Pt (platinum) [I4/mmm], (110) surface plane, 21.3 Å film by hybrid DFT (HSE06) -> density of states within about 0.2 eV of the Fermi level 0.931 states/eV per atom
As1 Co2 Te2 [P63/mmc], sheet, 4 layers by r²SCAN+D3(BJ) -> density of states within about 0.2 eV of the Fermi level 0.458 states/eV per atom
Ir2 Nb1 Ti1 Y1 [I-4m2], (100) surface plane, 4.3 Å film by DFT (LDA) -> density of states within about 0.2 eV of the Fermi level 0.916 states/eV per atom
Pt1 Te2 Ti6 [P-62m] by v2-sregTM -> density of states within about 0.2 eV of the Fermi level 0.698 states/eV per atom
VWSn [I4/mmm], (101) surface, 9.4 Å film by DFT (r2SCAN) -> density of states within about 0.2 eV of the Fermi level 0.850 states/eV per atom
Ni3 Rh1 Si2 [Pmc21], (010) surface plane, 6.9 Å film by hybrid DFT (HSE06) -> density of states within about 0.2 eV of the Fermi level 0.239 states/eV per atom
Cu1 La2 O6 Pd1, (11-20) film, about 8 Å thick, with Se for the outermost O by MGGAC (remark: doubtful: a missing or small moment may come from starting with too little spin, or none) -> density of states within about 0.2 eV of the Fermi level 0.251 states/eV per atom
Ca6 F1 O5 [C2/m], (010) surface plane, 5.1 Å film by DFT (r2SCAN) -> density of states within about 0.2 eV of the Fermi level 0.259 states/eV per atom
Zr2SSeTe2 [Pm], sheet, 3 layers by r²SCAN+D3(BJ) -> density of states within about 0.2 eV of the Fermi level 0.112 states/eV per atom
Cu3 Zr1 [P63/mmc], (0001) surface plane, 4.2 Å film by WC (remark: doubtful) -> density of states within about 0.2 eV of the Fermi level 0.937 states/eV per atom
Ca1 Nb1 Rh2, (110) film, about 9 Å thick (on the ordered crystal's own axes) by rev-vdW-DF2 -> density of states within about 0.2 eV of the Fermi level 0.833 states/eV per atom
Mo6 Nb2 Ti1 [P-1] by mTASK -> density of states within about 0.2 eV of the Fermi level 0.588 states/eV per atom
Co6 Si6 Ta1 [P6/mmm], (10-11) surface plane, 10.9 Å film by HISS -> density of states within about 0.2 eV of the Fermi level 0.281 states/eV per atom
Co3 Fe3 Ni2 Pt2 [P4mm], (110) surface plane, 5.9 Å film by DFT (r2SCAN) -> density of states within about 0.2 eV of the Fermi level 0.667 states/eV per atom, spin polarisation near the Fermi level -65.96 %, largest spin moment on one atom 3.229 μB
Bi3 Sb1 Sc4 [P2/c], (010) surface plane, 8.3 Å film by TASK -> density of states within about 0.2 eV of the Fermi level 0.129 states/eV per atom
Ge2 Pt1 Ti6 [P-62m], (10-10) surface plane, 18.6 Å film by DFT (r2SCAN) -> density of states within about 0.2 eV of the Fermi level 1.076 states/eV per atom
PtCu2 [P-3m1], (10-10) surface, 11.6 Å film by DFT-PBEsol -> density of states within about 0.2 eV of the Fermi level 0.501 states/eV per atom
Ag4 Cu1, (0001) film, about 11 Å thick ({111} on the underlying cubic axes), with Au for the outermost Ag by DFT-PBEsol -> density of states within about 0.2 eV of the Fermi level 0.293 states/eV per atom
Mg1 Sc1 Zr2 [P4mm] by DFT-PBEsol -> density of states within about 0.2 eV of the Fermi level 1.158 states/eV per atom, mean Fermi velocity 2.065 10⁵ m/s, shear modulus (Hill average) 30.39 GPa, Young's modulus (Hill average) 79.27 GPa, elastic constant C11 116.7 GPa, elastic constant C12 31.91 GPa
Ti4Nb2Mo [P-1] by DFT-PBEsol -> density of states within about 0.2 eV of the Fermi level 1.371 states/eV per atom, shear modulus (Hill average) 34.76 GPa, Young's modulus (Hill average) 96.54 GPa, Poisson's ratio (Hill average) 0.389, longitudinal speed of sound in a polycrystal 5.306 km/s, transverse speed of sound in a polycrystal 2.263 km/s
Cu2 Ga1 Mn1 [Fm-3m], (110) surface plane, 6.2 Å film by BEEF-vdW -> density of states within about 0.2 eV of the Fermi level 0.439 states/eV per atom, largest spin moment on one atom 3.796 μB
Al1 Co1 Ir1 Mg1 [F-43m], (110) surface plane, 8.4 Å film by DFT (r2SCAN) -> density of states within about 0.2 eV of the Fermi level 0.409 states/eV per atom, spin polarisation near the Fermi level -27.46 %, largest spin moment on one atom 1.663 μB
B4 Co4 La1 [P42/n], (001) surface plane, 7.5 Å film by DFT (r2SCAN) -> density of states within about 0.2 eV of the Fermi level 0.585 states/eV per atom
Sn1 V5 [Cmmm], (100) surface plane, 4.3 Å film by DFT (r2SCAN) -> density of states within about 0.2 eV of the Fermi level 1.086 states/eV per atom
full-Heusler HfPd2Sn, (110) surface plane, 9.2 Å film by DFT (r2SCAN) -> density of states within about 0.2 eV of the Fermi level 0.540 states/eV per atom
Ca3 Sn1 [P63/mmc], (0001) surface plane, 5.6 Å film by optB88-vdW -> density of states within about 0.2 eV of the Fermi level 1.190 states/eV per atom
Sc2Co3Si [P63/mmc], (10-10) surface, 8.6 Å film by DFT-PBEsol -> density of states within about 0.2 eV of the Fermi level 0.995 states/eV per atom, spin polarisation near the Fermi level 0.46 %, largest spin moment on one atom 0.668 μB
Ag1 Al1 Ca1 Y1 [F-43m] by DFT-PBEsol -> density of states within about 0.2 eV of the Fermi level 0.580 states/eV per atom, mean Fermi velocity 5.040 10⁵ m/s, shear modulus (Hill average) 25.88 GPa, Young's modulus (Hill average) 67.42 GPa, elastic constant C11 72.03 GPa, elastic constant C12 49.41 GPa
Bi1 Ga3 [P63/mmc], (0001) surface plane, 4.6 Å film by DFT (r2SCAN) (remark: doubtful) -> density of states within about 0.2 eV of the Fermi level 0.546 states/eV per atom
Co4 Ni1 Pd1 [P-6m2], (11-20) surface plane, 5.1 Å film by BEEF-vdW -> density of states within about 0.2 eV of the Fermi level 1.116 states/eV per atom, largest spin moment on one atom 1.921 μB
ordered YTe0.5Se0.5 [P4mm], (110) surface plane, 14.5 Å film by DFT-PBEsol -> density of states within about 0.2 eV of the Fermi level 0.524 states/eV per atom
Ge4 Mo1 Nb1 [C2/m], (100) surface plane, 12.5 Å film by HSE03 -> density of states within about 0.2 eV of the Fermi level 0.463 states/eV per atom